{"formula": "ellisite (Tl3AsS3)", "xc": "DFT (r2SCAN)", "formation enthalpy [eV per atom]": -0.4}
{"formula": "B6AsSb5", "sg": "Cm", "xc": "DFT-PBEsol", "volume [Å³/atom]": 17}
{"formula": "ordered Sn0.5Ge0.5O2", "sg": "Pnc2", "case": "+3% biaxial strain in the (001) plane", "xc": "DFT (r2SCAN)", "volume [Å³/atom]": 11}
{"formula": "ZrSi", "sg": "Pnma", "case": "on the lattice of TiSi", "xc": "DFT-PBEsol", "average distance from each atom to its closest neighbor [Å]": 2.452, "average distance from the Zr site to its 7 nearest neighbors [Å]": 2.607}